{"compound": "ordered Cd0.5Zn0.5Te0.75Se0.25", "space_group": "Fmm2", "method": "MACE-MPA-0+D3(BJ) (machine-learned potential)", "shear modulus (Hill average) [GPa]": 15.71, "Young's modulus (Hill average) [GPa]": 42.47, "highest zone-centre vibration of the computed cell [cm⁻¹]": 193.1, "energy of mixing from CdZnTe2 and CdZnSe2 in the P-4m2 structure [meV/atom]": 5.619, "Poisson's ratio (Hill average)": 0.352, "longitudinal speed of sound in a polycrystal [km/s]": 3.492}
{"compound": "ordered W0.5Mo0.5GeSi", "space_group": "C2/m", "method": "PET-OMat-S (machine-learned potential)", "shear modulus (Hill average) [GPa]": 139.0, "Young's modulus (Hill average) [GPa]": 332.4}
{"compound": "Mg3Li", "space_group": "Fm-3m", "method": "PET-OMAD-S (machine-learned potential)", "shear modulus (Hill average) [GPa]": 15.22, "Young's modulus (Hill average) [GPa]": 39.20, "energy of mixing from Li and Mg in the Im-3m structure [meV/atom]": -47.54, "Poisson's ratio (Hill average)": 0.287}
{"compound": "NiCo2Ta", "space_group": "R-3m", "method": "SevenNet-0 (machine-learned potential)", "shear modulus (Hill average) [GPa]": 52.82, "Young's modulus (Hill average) [GPa]": 147.9, "elastic constant C11 [GPa]": 325.3, "elastic constant C12 [GPa]": 227.4, "elastic constant C13 [GPa]": 196.4, "elastic constant C33 [GPa]": 339.1}
{"compound": "Ni2Pd3PtSi3", "space_group": "Amm2", "method": "MACE-MPA-0 (machine-learned potential)", "shear modulus (Hill average) [GPa]": 59.94, "Young's modulus (Hill average) [GPa]": 161.6, "Poisson's ratio (Hill average)": 0.348, "longitudinal speed of sound in a polycrystal [km/s]": 5.113, "transverse speed of sound in a polycrystal [km/s]": 2.466, "elastic Debye temperature [K]": 347.4}
{"compound": "ordered Sn0.5Si0.5O2", "space_group": "Pc", "method": "MACE-MPA-0+D3(BJ) (machine-learned potential)", "shear modulus (Hill average) [GPa]": 24.96, "Young's modulus (Hill average) [GPa]": 60.92, "highest zone-centre vibration of the computed cell [cm⁻¹]": 1034, "Poisson's ratio (Hill average)": 0.221, "longitudinal speed of sound in a polycrystal [km/s]": 4.315, "transverse speed of sound in a polycrystal [km/s]": 2.583}
{"compound": "Ag6InLiO4", "space_group": "R-3m", "method": "MACE-MPA-0 (machine-learned potential)", "shear modulus (Hill average) [GPa]": 3.19, "Young's modulus (Hill average) [GPa]": 9.39, "elastic constant C11 [GPa]": 55.80, "elastic constant C12 [GPa]": 50.02, "elastic constant C13 [GPa]": 47.11, "elastic constant C33 [GPa]": 54.22}
{"compound": "ordered Hf0.5Ti0.5Br3Cl", "space_group": "P2", "method": "PET-MAD-S 1.6+D3(BJ) (machine-learned potential)", "shear modulus (Hill average) [GPa]": 6.07, "Young's modulus (Hill average) [GPa]": 15.73, "highest zone-centre vibration of the computed cell [cm⁻¹]": 348.1, "energy of mixing from HfTiCl8 and HfTiBr8 in the P2 structure [meV/atom]": -0.725}
{"compound": "Ag2Cu3Al5", "space_group": "C2/m", "method": "SevenNet-0 (machine-learned potential)", "shear modulus (Hill average) [GPa]": 17.97, "Young's modulus (Hill average) [GPa]": 50.76, "highest zone-centre vibration of the computed cell [cm⁻¹]": 343.1}
{"compound": "ordered Mg0.5Cd0.5SnO3", "space_group": "R3", "method": "MACE-MPA-0 (machine-learned potential)", "shear modulus (Hill average) [GPa]": 56.49, "Young's modulus (Hill average) [GPa]": 148.6, "highest zone-centre vibration of the computed cell [cm⁻¹]": 601.3, "energy of mixing from CdSnO3 and MgSnO3 in the R-3 structure [meV/atom]": 5.575, "Poisson's ratio (Hill average)": 0.316, "longitudinal speed of sound in a polycrystal [km/s]": 5.794}
{"compound": "ordered SrSe0.75S0.25", "space_group": "Pm-3m", "method": "SevenNet-l3i5+D3(BJ) (machine-learned potential)", "shear modulus (Hill average) [GPa]": 24.00, "Young's modulus (Hill average) [GPa]": 61.70, "highest zone-centre vibration of the computed cell [cm⁻¹]": 158.8, "energy of mixing from SrS and SrSe in the Fm-3m structure [meV/atom]": 9.484, "Poisson's ratio (Hill average)": 0.285, "longitudinal speed of sound in a polycrystal [km/s]": 4.267}
{"compound": "Ga3InC3", "space_group": "P-6m2", "method": "PET-OMat-S (machine-learned potential)", "shear modulus (Hill average) [GPa]": 48.65, "Young's modulus (Hill average) [GPa]": 127.2, "elastic constant C11 [GPa]": 217.0, "elastic constant C12 [GPa]": 90.30, "elastic constant C13 [GPa]": 40.63, "elastic constant C33 [GPa]": 218.0}
{"compound": "Hf4CN3", "space_group": "Pm-3m", "method": "LDA", "shear modulus (Hill average) [GPa]": 193.2, "Young's modulus (Hill average) [GPa]": 477.2, "energy of mixing from HfN and HfC in the Fm-3m structure [meV/atom]": -35.81, "Poisson's ratio (Hill average)": 0.235, "longitudinal speed of sound in a polycrystal [km/s]": 6.297, "transverse speed of sound in a polycrystal [km/s]": 3.707}
{"compound": "Co3NiSi2", "space_group": "Pm", "method": "MACE-MPA-0 (machine-learned potential)", "shear modulus (Hill average) [GPa]": 97.61, "Young's modulus (Hill average) [GPa]": 255.8, "highest zone-centre vibration of the computed cell [cm⁻¹]": 384.1, "Poisson's ratio (Hill average)": 0.310, "longitudinal speed of sound in a polycrystal [km/s]": 6.846, "transverse speed of sound in a polycrystal [km/s]": 3.591}
{"compound": "In2Ga4ScAlO12", "space_group": "P1", "method": "MACE-MPA-0 (machine-learned potential)", "remark": "doubtful: it relaxed to a cell whose proportions differ from the given one's by over 8%", "shear modulus (Hill average) [GPa]": 47.10, "Young's modulus (Hill average) [GPa]": 126.1, "highest zone-centre vibration of the computed cell [cm⁻¹]": 715.0, "energy of mixing from InGa2AlO6 and InGa2ScO6 in the Cm structure [meV/atom]": 6.253}
{"compound": "ZnTl2I3Cl", "space_group": "P21", "method": "PET-OMAD-S (machine-learned potential)", "shear modulus (Hill average) [GPa]": 4.64, "Young's modulus (Hill average) [GPa]": 11.78, "highest zone-centre vibration of the computed cell [cm⁻¹]": 277.3, "Poisson's ratio (Hill average)": 0.271, "longitudinal speed of sound in a polycrystal [km/s]": 1.588, "transverse speed of sound in a polycrystal [km/s]": 0.891}